Computed values

Within GGA-PBE, MoOS (space group Cmmm) is found to have an average volume per atom of 14.5 Å3/atom. The (010) face of GaIn$_{2}$AsSb$_{2}$ (space group Imm2) (19.9 Å film) was studied in GGA-PBEsol, where its work function Φ equals 4.51 eV. Within vdW-DF, SiGeO$_{4}$ (space group P2$_{1}$) is found to have a calculated minimum direct band gap of 4.334 eV. P$_{\mathrm{S}}$ in Hf$_{2}$N$_{2}$S (space group P6$_{3}$/mmc) (1 in 6) was studied in SevenNet-l3i5 (machine-learned potential), where its energy of substitution equals 1.46 eV. A neutral Si vacancy (4-fold site) in Ge3Si3N8 (space group Imm2) (28-atom cell, from the pure elements) was studied in GGA-PBE, where its defect formation energy equals 8.52 eV. Within GGA-PBEsol, Zn$_{2}$Mg$_{2}$S$_{3}$Se (space group P3m1) is found to have an a-axis length of 3.939 angstrom and a unit-cell parameter c of 12.90 angstrom. Within GGA-PBEsol, In$_{3}$Al (space group Pm$\bar{3}$m) is found to have an average volume per atom of 23.3 Å3/atom. Within PBE+D3, BiSrBa (space group Imm2) (remark: doubtful: it includes the strain energy of another functional's geometry) is found to have an enthalpy of formation of -0.89 eV atom⁻¹. Neutral Zr$_{\mathrm{Pb}}$ in Pb$_{2}$MoZrHf$_{2}$ (space group C2/m) (36-atom cell) was studied in GGA-PBEsol, where its mean radial displacement of the defect's first coordination shell (positive outward) equals 0.005 angstrom and its maximum change in position of a host atom equals 0.239 angstrom. In the lab, PbS (Fm-3m) shows an electron affinity of 4.6 eV (300 K). Within PW91, the (110) face of B1 lead sulphide (10.6 Å film) is found to have an E$_{vac}$ − E$_{CBM}$ of 4.32 eV. The (110) surface of In (space group Fm-3m) (11.8 Å film) was studied in GGA-PBE (remark: doubtful), where its mean density of states in a window of roughly ±0.2 eV centred on E$_{F}$ equals 0.678 states/eV per atom. Within PET-MAD-S 1.6 (machine-learned potential), In$_{3}$Ag$_{7}$Au$_{2}$ (space group Amm2) is found to have a bulk modulus B$_{0}$ of 74 GPa. When bulk AlN (zincblende, F-43m) is measured, the band gap is 5.34 eV. The (110) face of 3C-aluminium nitride (9.3 Å film) was studied in HSE06@PBE, where its calculated energy gap equals 3.88 eV. The (100) surface of Sc3Al2N5 (space group C2/m) (3.5 Å film) was studied in GGA-PBE, where its E$_{surf}$ equals 1.98 J/m2. Within GGA-PBE, neutral N$_{\mathrm{i}}$ in InSc$_{2}$YN$_{4}$ (space group Pmm2) (32-atom cell) is found to have a total magnetic moment per cell of 1 Bohr magnetons and a maximum local spin moment of 0.196 Bohr magnetons. In experiments on bulk Bi2Te3 (R-3m), the smallest direct gap is 0.18 eV. A sheet of rhombohedral Bi2Te3 (space group R-3m) (2 layers) was studied in rev-vdW-DF2, where its calculated minimum direct band gap equals 0.568 eV. Within PW91, Sn substituting for In in LaCu2InO4 (space group P-1) (1 in 4) (remark: doubtful: it includes the strain energy of another functional's geometry) is found to have an energy of substitution of 0.88 eV. The (010) face of BaNCSCl (space group P2$_{1}$/m) (11.4 Å film) was studied in optB86b-vdW, where its E$_{vac}$ − E$_{CBM}$ equals 1.84 eV. Cd2NF (space group R-3m) was studied in GGA-PBEsol, where its enthalpy of formation equals -0.45 eV atom⁻¹. Within GGA-PBE, a neutral H interstitial in TiTaCo6 (space group P4/mmm) (32-atom cell, from the pure elements) (remark: doubtful: it includes the strain energy of another functional's geometry) is found to have a defect formation energy of -0.23 eV. Within HSE06@PBE, neutral Si$_{\mathrm{i}}$ in Mg$_{4}$GeSiO$_{8}$ (space group P3m1) (28-atom cell) is found to have a calculated largest spacing between adjacent energy levels near the Fermi level of 2.405 eV and a calculated gap between the highest occupied and lowest unoccupied levels of 1.749 eV. Experimentally, Si3N4 (phase not stated) has a mean surface energy of 1.8 J/m² (clean powder surface). The (0001) face of beta-trisilicon tetranitride (7.3 Å film) was studied in r2SCAN+D4 (remark: doubtful: it includes the strain energy of another functional's geometry), where its E$_{surf}$ equals 3.22 J/m2. The (110) surface of WNi (space group P4/mmm) (5.6 Å film) was studied in DFT-LDA, where its work function Φ equals 4.69 eV. GaAl$_{3}$Lu$_{4}$O$_{12}$ (space group R3) was studied in PBE+D3(BJ) (remark: doubtful: it includes the strain energy of another functional's geometry), where its mixing enthalpy with respect to R32 LuAlO$_{3}$ and R32 LuGaO$_{3}$ equals -0.304 meV atom⁻¹. Within DFT-LDA, zinc-blende beryllium selenide (space group F$\bar{4}$3m) is found to have an average volume per atom of 16.5 Å3/atom. When BAs (F-43m) is measured, the smallest direct gap is 4.12 eV (298 K, ellipsometry). Within HSE, cubic BAs (space group F-43m) is found to have a calculated minimum direct band gap of 4.106 eV. Within r2SCAN+rVV10, a 2D slab of HfTeSe (remark: doubtful: it includes the strain energy of another functional's geometry) is found to have an enthalpy of mixing from the two-dimensional end members HfSe$_{2}$ and HfTe$_{2}$ of the same structure type of 9.919 meV atom⁻¹. Neutral In$_{\mathrm{Ga}}$ in GaInS$_{2}$ (space group Pmn2$_{1}$) (32-atom cell, from the pure elements) was studied in DFT-LDA (remark: doubtful: it includes the strain energy of another functional's geometry), where its defect formation energy equals 0.11 eV. BaPbTi2O6 (space group I4mm) was studied in GGA-PBEsol, where its mean high-frequency relative permittivity equals 6.730 and its direction-averaged n(0) equals 2.594. C$_{\mathrm{P}}$ (next to 3 Ta and 3 W) in MoWTaP$_{3}$ (space group P3m1) (1 in 12) was studied in SevenNet-l3i5 (machine-learned potential), where its energy of substitution equals 2.24 eV. Within r²SCAN, Cl substituting for O (site 1 of 2) in Cs3TaO8 (space group I-42m) (1 in 16) is found to have a total magnetic moment per cell of 1 Bohr magnetons and a maximum local spin moment of 0.443 Bohr magnetons. Within GGA-PBEsol, Al$_{4}$PN$_{3}$ (space group P$\bar{4}$3m) is found to have an enthalpy of formation of -0.99 eV atom⁻¹.